DFT results

[r2SCAN+rVV10] clean Cu(111) surface, reaction AlCl3 → AlCl2* + Cl*, 0.88 nm² surface unit cell (remark: this method missed its lab check on barriers): E_TS − E_IS, with the adsorbed state as initial state (IS) = 0.18 eV, apparent barrier (transition state vs. separated reactants) = -1.44 eV
[HSE06 on r2SCAN+rVV10 geometries] brookite TiO2 with 1 Sr for Ti and 1 O vacancy in 16 formula units, lowest arrangement found, stress-free (remark: the same calculation in r2SCAN+rVV10 missed its lab check; the rutile cell is partly reconstructed; the rutile cell can't hold a distortion that may lower it; the brookite cell is partly reconstructed; these methods wrongly put other TiO2 phases below rutile; the brookite cell's phonons weren't tested): relative phase energy E − E(rutile) = -70.9 meV per formula unit